Simulation summary

compound & functional & remark & result \\
\hline
Al (001) on FeB-type TiB (210) & r2SCAN+rVV10 & this method failed its lab check & interfacial work of separation 3.18 J m-2; min(W_sep, 2γ_metal) 2.39 J m-2; contact angle (CA) 0 ° \\
In (101) on C-terminated tungsten carbide-type WC (0001) & r2SCAN+rVV10 & - & interfacial work of separation 2.89 J m-2; min(W_sep, 2γ_metal) 1.03 J m-2; contact angle (CA) 0 °; interface spacing 1.68 angstrom \\
Al (001) on fluorite-type CoSi2 (111) & r2SCAN+rVV10 & this method failed its lab check & interfacial work of separation 2.42 J m-2; min(W_sep, 2γ_metal) 2.39 J m-2; contact angle (CA) 0 ° \\
MoSi2 (001) on top of AgTaF6 (001) & r2SCAN+rVV10 & this method failed a lab check: work of separation & interfacial work of separation 0.80 J m-2 \\
LaCu2 (10-11) on top of Ti2AlC (0001) & r2SCAN+rVV10 & - & interfacial work of separation 3.08 J m-2; shortest interatomic distance across the interface 2.54 angstrom; Φ(LaCu2) − Φ(Ti2AlC) -1.56 eV \\
MgF2 (110) on top of Zn2SnO4 (001) [spinel (100)] & r2SCAN+rVV10 & - & interfacial work of separation 0.62 J m-2; shortest interatomic distance across the interface 2.03 angstrom; interface dipole (ID) 1.72 eV \\
WC (11-20) on top of Ca2GeO4 (010) & r2SCAN+rVV10 & this method failed a lab check: work of separation & interfacial work of separation 1.69 J m-2 \\
InAs (110) on top of ZnGa2O4 (110) & r2SCAN+rVV10 & - & interfacial work of separation 1.12 J m-2; shortest interatomic distance across the interface 2.16 angstrom; interface dipole (ID) -0.62 eV \\